According to mTASK, Sn substituting for Bi in Bi2MoO6 (space group P42/mnm) (25% Sn) has a net spin moment of the cell of 1 μB and a largest spin moment on one atom of 0.849 μB.
According to PET-MAD-S 1.6 (machine-learned potential), a neutral tellurium vacancy (site 7 of 7) in SnCd2Pb4Te7 (space group Cm, monoclinic) (42-atom cell, from the pure elements) has a formation energy of 1.75 eV.
According to r²SCAN+rVV10, Mo8Ta3 (space group C2/m, monoclinic) has a density of states within about 0.4 eV of the Fermi level of 0.466 states/eV per atom.
At the DFT (PBEsol) level, RaCd2Sb2 (space group P-3m1) shows a volume of 32.7 Å³ per atom.